First-principles data

crystal	symmetry	method	ΔHf [eV atom⁻¹]
BaPtBi	#74	r2SCAN+rVV10	-0.84
Rb₂Cu₂PaSe₄	#12	r2SCAN+rVV10	-1.19
RhAu₂Bi₈	#12	r2SCAN+rVV10	0.04
TiVC	P3m1	r2SCAN	-0.60
KAg₂SbBr₆	#146	r2SCAN+rVV10	-0.81
UNpNiOs	#216	r2SCAN	-0.28
TlAgV₂O₆	#15	r2SCAN	-1.99
TaSeS	#160	r2SCAN+rVV10	-1.07